Task: estimate the r2SCAN+D3(BJ)-ATM result for MgSrBaB₂S₆ (space group Cm) (+2% biaxial strain in the (100) plane).
Answer: calculated energy band gap 2.09 eV